Calculated properties

tetragonal SnYNa (space group P4/nmm, #129)
functional: r2SCAN
relative energy of the MgAgAs-type (half-Heusler) polymorph: 97 meV/atom